Computed values

| compound | space group | system | method | remark | result |
|---|---|---|---|---|---|
| LaNiO3 | #74 | shear strain of +0.75% between the [010] and [001] directions | PET-MAD-S 1.6 (machine-learned potential) | - | energy relative to the unstrained structure 0.198 meV/atom; shear stress τ 0.704 GPa |
| Ag3As11 | #8 | +1% (001) biaxial strain | r2SCAN | - | energy relative to the unstrained structure 1.092 meV/atom |
| Lu3CuO6 | P-1 | +3% uniaxial strain along [100] | PBEsol | - | energy relative to the unstrained structure 5.372 meV/atom; tension-positive uniaxial stress 4.664 GPa |
| Ga5PAs4 | I-4m2 | +1.6% biaxial strain in the (001) plane, other dimensions held | TM | doubtful: the cell isn't fully relaxed | energy relative to the unstrained structure 6.310 meV/atom; ⟨σ∥⟩ (tension positive) 2.700 GPa |